Computed values

Task: estimate the r2SCAN with HSE06 band edges result for the interface between crystalline TaTi and amorphous HfSiO4, interfacial oxygen 2 nm⁻² (remark: a learned potential made the glass; doubtful).
Answer: hole barrier 4.58 eV

Q: What does r2SCAN with hybrid band edges give for amorphous La0.6Si0.4O1.7 on 4H-SiC (remark: a learned potential made the glass)?
A: The hole barrier is 1.732 eV.

Task: estimate the r2SCAN with HSE06 band edges result for Al3Mn on amorphous SiO2 (remark: a learned potential made the glass; doubtful).
Answer: hole barrier 5.357 eV

Q: What does r2SCAN with hybrid band edges give for amorphous B0.9Si0.1O1.55 on GaN (remark: a learned potential made the glass)?
A: The hole barrier is 3.035 eV.